Compound  Symmetry  Case  Functional  Computed energy band gap [eV]
trigonal Au2 In3 Pd1 Pt6  P3m1, No. 156  -  DFT-LDA  0.0
tetragonal Ca2 O4 Ta1  I4/mmm, No. 139  lattice parameters set to Sr2TaO4 values  r2SCAN meta-GGA  0.0
monoclinic C2 I4 O2 Pt2  C2/c, No. 15  at 4 GPa  rVV10  1.1
AgAlTiSe4  I-4  -  TASK  1.7
rhombohedral Al8 As5 P1 Sb2  R3m, No. 160  +1% biaxial strain parallel to (11-20)  r2SCANh  1.2
AgBi2S3Cl  P21/m  -  PBE0@PBE  2.0
hexagonal Bi2 Se9 Si3  P6_3/m, No. 176  -  HSE06+D3  2.2
monoclinic S10 Sn1 Ti4  C2/m, No. 12  -  HSE06+D3  0.9
hexagonal Te1 Ti2  P6_3/mmc, No. 194  -  r2SCAN meta-GGA  0.0
Zr2Ta3Cr  R-3m  -  HSEsol  0.0
orthorhombic Ag1 Au3 In3 Sn2  C222_1, No. 20  -  HSE06 hybrid DFT  0.0
cubic Ba2 Fe1 O6 Ru1  Fm-3m, No. 225  under uniaxial strain of -1.5% in the [111] direction  HSE06 hybrid DFT  1.4
orthorhombic C13H6F3I2N  P2_12_12_1, No. 19  -  r2SCAN+D3(BJ)  2.5
monoclinic H8 Sn1 Sr2  C2/m, No. 12  -  DD-r2SCANH  4.1
orthorhombic Co5 Ir1 Mo2  Amm2, No. 38  -  HSE06 hybrid DFT  0.0
Cd4MnS4Se  I-4  spins alternating (001) planes  N12  1.1
TaMnAl2  P4/mmm  on the lattice of VMnAl2  HSEsol  0.0
monoclinic F3 Kr1  P2_1/c, No. 14  at 1.5 GPa  MN15  6.6
MnPd3Ag4  Immm  spins ferromagnetic  optB88-vdW  0.0
trigonal Ba3 Bi4 Cu2 Mg2  P-3m1, No. 164  +2% biaxial strain parallel to (0001)  HSE06 hybrid DFT  0.4
orthorhombic Al2 O6 Pb1 Sn1  Amm2, No. 38  -  HSE06 hybrid DFT  2.8
trigonal Be5 Hg3 S7 Se1  P3m1, No. 156  +2.4% biaxial strain parallel to (10-10)  TM  0.3
monoclinic As3 Ba1  C2/m, No. 12  -  DFT-LDA  0.0
monoclinic Ca1 La1 Te4 Y2  P2/m, No. 10  +1.6% strain along [001], no Poisson relaxation  HSE06 hybrid DFT  0.0